Calculated properties

| formula | system | functional | F–N bond length [Å] |
|---|---|---|---|
| gaseous nitrosyl fluoride (FNO) | F atom (bonded to N), gas phase, single molecule | r2SCAN+rVV10 | 1.54 |